Simulation summary

Q: What does r2SCAN give for rhombohedral RbCu3Al4O8 (R-3m, #166)?
A: The elastic shear modulus is 85 GPa and the Young's modulus E is 218 GPa.

Task: estimate the r2SCAN result for hexagonal MgNb3O6 (P6_322, #182).
Answer: elastic shear modulus 93 GPa and Young's modulus E 229 GPa

Task: estimate the r²SCAN+rVV10 result for Ac4TeSeS4 (Pmma).
Answer: elastic shear modulus 18 GPa and Young's modulus E 50 GPa

Task: estimate the r²SCAN+rVV10 result for tetragonal TlAg2AlS4 (I-4, #82).
Answer: elastic shear modulus 14 GPa and Young's modulus E 40 GPa

Q: What does r2SCAN give for Zr6Sn2C5 (P-3m1)?
A: The elastic shear modulus is 115 GPa and the Young's modulus E is 281 GPa.

Task: estimate the r²SCAN+U result for monoclinic LiBa4NiW2O12 (C2/m, #12).
Answer: elastic shear modulus 63 GPa and Young's modulus E 160 GPa

Task: estimate the r²SCAN+rVV10 result for monoclinic Sb4As2Se3 (C2/m, #12).
Answer: elastic shear modulus 21 GPa and Young's modulus E 53 GPa

Task: estimate the r²SCAN+rVV10 result for monoclinic Zn8SeS7 (Pm, #6).
Answer: elastic shear modulus 34 GPa and Young's modulus E 89 GPa

Task: estimate the r2SCAN result for cubic Pd2MnIn (Fm-3m, #225).
Answer: elastic shear modulus 33 GPa and Young's modulus E 92 GPa

Q: What does r2SCAN give for LuVO4 (Cmcm)?
A: The elastic shear modulus is 42 GPa and the Young's modulus E is 108 GPa.

Q: What does r2SCAN give for tetragonal Ta3NbRe4 (I4/mmm, #139)?
A: The elastic shear modulus is 154 GPa and the Young's modulus E is 394 GPa.

Q: What does r²SCAN+rVV10 give for triclinic Ni3CrO4(SeO4)2 (P-1, #2)?
A: The elastic shear modulus is 55 GPa and the Young's modulus E is 137 GPa.

Q: What does r2SCAN give for orthorhombic ZrSnO4 (Cmmm, #65)?
A: The elastic shear modulus is 98 GPa and the Young's modulus E is 254 GPa.

Task: estimate the r2SCAN result for ThMgCu (P-62m).
Answer: elastic shear modulus 27 GPa and Young's modulus E 73 GPa

Task: estimate the r2SCAN result for orthorhombic YHf2Au7 (Pmmn, #59).
Answer: elastic shear modulus 40 GPa and Young's modulus E 108 GPa

Q: What does r2SCAN give for trigonal BaRu2O6 (P-31m, #162)?
A: The elastic shear modulus is 38 GPa and the Young's modulus E is 100 GPa.